Calculated properties

## C-doped monoclinic Hf0.5Zr0.5O2 (P21/c) with 3.12% of cation sites substituted, stress-free, one quasi-random Zr16Hf15CO64 cell
r2SCAN+rVV10 results
average Z*_Born(C): 2.65 e
average Z*_Born(Hf): 5.13 e
average Z*_Born(Zr): 5.25 e
average Z*_Born(O): -2.56 e

## tetragonal polymorph of ZrO2 (P42/nmc) with carbon replacing 6.25% of the host cations, stress-free, one quasi-random Zr30C2O64 cell
r2SCAN+rVV10 results
remark: the tetragonal cell is distorted, and is tetragonal only on average
average Z*_Born(C): 2.61 e
average Z*_Born(Zr): 5.37 e
average Z*_Born(O): -2.60 e

## w-AlN:(Hf,C) with Hf substituting 4.17% of cations and C substituting 4.17% of anions, stress-free, one quasi-random Al46Hf2C2N46 cell
r2SCAN+rVV10 results
average Born effective charge of C perpendicular to the c axis: -2.43 e
average Born effective charge of C along the c axis: -3.26 e

## tetragonal polymorph of HfO2 (P42/nmc) with carbon replacing 3.12% of the host cations, stress-free, one quasi-random Hf31CO64 cell
r2SCAN+rVV10 results
remark: the tetragonal cell is distorted, and is tetragonal only on average
average Z*_Born(C): 2.68 e
average Z*_Born(Hf): 5.21 e
average Z*_Born(O): -2.56 e